monoclinic K₂NaInBr₄ (space group P2/m, #10), Mg replacing Na (Mg_Na), site fraction 1/4
functional: r2SCAN meta-GGA
total spin magnetic moment of the cell: 1 μ_B
largest atomic spin magnetic moment: 0.079 μ_B